TeO2 [C2/c] was studied in PET-OMat-S+D3(BJ) (machine-learned potential), where its lowest optical phonon at the zone centre (negative if imaginary) equals 111.8 cm⁻¹. CuCl3 [C2/m] was studied in HSE06+D3(BJ) (remark: not the ground state), where its lowest optical phonon at the zone centre (negative if imaginary) equals 104.7 cm⁻¹. rhombohedral V2TaC2 [R-3m] (cell parameters taken from HfV2C2) was studied in MACE-MPA-0 (machine-learned potential), where its lowest optical phonon at the zone centre (negative if imaginary) equals 128.3 cm⁻¹. trigonal PbBaSO6 [P312] was studied in HSE06, where its lowest optical phonon at the zone centre (negative if imaginary) equals 87.31 cm⁻¹.